{"formula": "SiB3N4", "sg": "R-3m", "xc": "HSE06", "theoretical energy band gap [eV]": 4.26}